DFT results

## CH3CH(CH3)OH adsorbed on the (0001) face of ruthenium after preadsorption of 1.9 C5H4CH3 groups per nm², surface cell area 1.59 nm²
optB88-vdW//rev-vdW-DF2 results
remark: the same calculation in rev-vdW-DF2 missed its lab check on clean surfaces
chemisorption or physisorption energy (negative if bound): -0.91 eV

## Rh(hfac)(CO)2 adsorbed on Rh(111) precovered with 5.7 NH per nm², 1.57 nm² cell, hfac: hexafluoroacetylacetonate
rev-vdW-DF2 results
remark: this method missed its lab check on clean surfaces
chemisorption or physisorption energy (negative if bound): -2.76 eV
change in adsorbate binding energy from the clean surface (positive = weakened, negative = strengthened): 0.63 eV

## WF6 on clean amorphous Al2O3, adsorbed as the whole molecule, 0.90 per square nanometre
rev-vdW-DF2//r2SCAN+rVV10 results
remark: not checked against measurements; partly dissociated, with a bond stretched by over 18%; one small patch, and a learned potential made the glass; at best metastable, as a reacted form is lower in r2SCAN+rVV10
E_slab+ads − E_slab − E_ads,free: -2.04 eV

## cyclic adsorbate cyclo[CH2CH2CH2CH2CH2CH2CH2CH2] on an Ir(100) slab
RPBE//rev-vdW-DF2 results
remark: the same calculation in rev-vdW-DF2 missed its lab check
chemisorption or physisorption energy (negative if bound): 0.43 eV
formation energy ΔEf with respect to gaseous CH4 and H2: 7.23 eV